With rev-vdW-DF2, we obtain for Ge1 Mg3 O8 Sn4 in Pm, no. 6 (at 4.5 GPa) a lattice parameter along the a axis of 6.076 Å, a length of lattice vector b of 3.357 Å, a lattice parameter c of 11.68 Å, a calculated density of 5.220 g/cc, an average nearest-neighbor distance of 2.023 Å and a d_min(Mg–first shell) of 1.921 Å.

Calculations on BC8 Si (under uniaxial strain of -1.5% in the [110] direction) with spline MEAM (force field) yield a strain energy E_s of 3.426 meV atom⁻¹ and a uniaxial stress σ (positive in tension) of -4.157 GPa.

With HSE12s, we obtain for Mo1 Se1 Te3 W1 in P3m1, no. 156 a computed band gap of 0.6 eV.

With r2SCAN, we obtain for Ag3 Au1 Ba2 Ge4 in P4̄m2, no. 115 (at 3 GPa) a mean atomic volume of 22 Å³ per atom.

With AM05, we obtain for Cd2 Hg1 S1 Se2 in P3̄m1, no. 164 an enthalpy of formation of -0.4 eV per atom.

With SCAN+rVV10, we obtain for Cs3RbO2 in P-4m2 a computed band gap of 1.8 eV.

Calculations on Co2 Fe4 Mn1 Ni1 in I4/mmm, no. 139 with MACE-MPA-0 (machine-learned potential) yield a polycrystalline shear modulus in the Voigt-Reuss-Hill approximation of 69.43 GPa, an E_VRH of 183.0 GPa, an elastic stiffness constant C11 of 200.4 GPa, an elastic stiffness constant C12 of 155.0 GPa, an elastic stiffness constant C13 of 150.6 GPa and an elastic stiffness constant C33 of 197.4 GPa.

With r2SCAN+D3(BJ), we obtain for S5 Se3 Sn2 Zr2 in P3m1, no. 156 (at 4 GPa) a computed band gap of 0.7 eV.